DFT results

RPBE ΔSCF on r²SCAN+rVV10 geometries gives a surface Ru atom (bonded to 6 Al and 4 Ru, and to O and C of the adsorbate; 0.1 Å above the adsorbate-free surface's top heavy atom) beside reacted Co(CO)3(NO) (split into C2CoNO3 (on Al and Ru) and CO (on Ru)) on bare RuAl(110) (coverage 1.00 per nm²) (remark: its lab check passed, but had no case like this; other products may be lower) a Ru 3d5/2 CLS relative to the substrate component of 0.08 eV.